Simulation summary

C on O's site with added H near the interface of amorphous SiO2 on amorphous InGaZnO4, 6.7 Å into the amorphous InGaZnO4 from interface 2
functional: r2SCAN
remark: one site in one model; a metastable level in HSE06; the glass itself may hold the carrier; includes a wider rearrangement of the stack; an unsure charge correction; the same calculation in HSE06 missed its lab check
+4/+3 trap level above the valence band edge of amorphous InGaZnO₄: 1.16 eV